{"compound": "bare W(110) surface", "system": "surface W atom (bonded to H and 10 W, and to Cl of the adsorbate; level with the adsorbate-free surface's top heavy atom) beside reacted HfCp2Cl2 (split into C10H9ClHf (on W), H (on W) and Cl (on W)), coverage 0.88 per nm²", "method": "PBEsol ΔSCF on r2SCAN+rVV10 geometries", "remark": "its lab check passed, but had no case like this; other products may be lower", "W 4f7/2 binding energy (referenced to the Fermi level, calibrated to one measured line) [eV]": 31.35, "W 4f7/2 BE shift from the substrate signal [eV]": -0.04}